Simulation summary

trinickel silicide (Ni3Si) in Pm-3m, No. 221, vacancy-assisted ruthenium migration, Ni-site substitutional–vacancy pair, vacancy also on the Ni site
functional: r²SCAN
QTAIM charge of Ru in the ground-state configuration: -0.56 e
local magnetic moment on Ru in the most stable configuration: 0.11 μB
defect-induced volume change upon relaxation, lowest-energy state: 1.6 Å3
minimum Ru-Si distance in the ground state: 2.46 Å
minimum Ru-Ni distance in the ground state: 2.51 Å

Ru(0001), with a full layer of H in fcc hollows, surface Ru atom (bonded to 2 H and 9 Ru; level with the adsorbate-free surface's top heavy atom; one of 3 alike) beside reacted Hf(NEt2)4 (turned into C16H41HfN4 (with H from the slab, with no bond to the surface)), coverage 0.63 per nm²
functional: r2SCAN on r2SCAN+rVV10 geometries
remark: other products may be lower
Ru Bader charge (ground state): 0.10 e
atoms-in-molecules (AIM) charge on Ru with the core vacancy present and its charge counted: -0.21 e

clean β-Si3N4(0001) slab, Ru atom (bonded to 7 C, and to N and Si of the surface) of intact adsorbed Ru(EtCp)2, adsorbed at an areal density of 0.67/nm²
functional: r2SCAN on r2SCAN+rVV10 geometries
remark: the surface is metastable, as it has a lower form; partly dissociated, with a bond stretched by over 18%
Ru Bader charge (ground state): 0.42 e
atoms-in-molecules (AIM) charge on Ru with the core vacancy present and its charge counted: 0.11 e
extra electrons in the adsorbate's Bader volumes with the core hole relative to the ground state (overestimate of charge transfer): 0.50